Computed values

formula & system & method & remark & smallest-magnitude principal component of A(⁸⁹Y) [MHz] & ⁸⁹Y principal hyperfine coupling constant (intermediate in magnitude) [MHz] & ⁸⁹Y principal hyperfine coupling constant (largest in magnitude) [MHz] \\
\hline
cubic yttria & Si–N complex (Si_{Y}–N_{O}), charge -1, spin 1/2, on the Y site with 6 O at a mean 2.28 Å, about C1 symmetry, nucleus: Y with 6 O at 2.19 to 2.62 Å, with the most spin & HSE06 & hardly checked against measurements for such a metal; this charge is never the stable one; the orbital term is left out, and may be large; the isotropic part lacks core polarization & -73.0 & -74.2 & -86.4 \\